Computed values

According to DFT (r2SCAN), Hf3TaCN3 in Pmm2, orthorhombic (remark: doubtful: the k-mesh, or the interpolation on it, may be too coarse) has an average DOS within approximately ±0.2 eV of the Fermi level of 0.285 states/eV per atom.